N on Si's site with added H near the interface of Al2O3 on Si(001), 3.5 Å into the Si from interface 1, the upper (001) face of Si against Al2O3 by r2SCAN meta-GGA (remark: one site in one model; includes a wider rearrangement of the stack; the passivant doesn't stay bonded at the defect; not checked against measurements) -> defect binding energy (positive if binding is favorable) relative to H_i placed 7.9 Å inside the Si, with the Fermi energy at the VBM of Si 1.50 eV
a Si dangling bond (backed by three Si) with added H near the interface of HfO2 on Si(001), 0.7 Å into the Si from interface 2, the lower (001) face of Si against HfO2 by HSE06 hybrid DFT (remark: one site in one model; a lower structure may be missing; this method missed its lab check) -> defect binding energy (positive if binding is favorable) relative to H_i placed 7.9 Å inside the Si, with the Fermi energy at the VBM of Si 1.99 eV, energy required to move the bound H to an interstitial site 7.9 Å into the Si when the Fermi level lies at mid-gap of Si 2.04 eV, energy gained on trapping H from an interstitial site 7.9 Å deep in the Si with E_F at the bottom of the Si conduction band 1.40 eV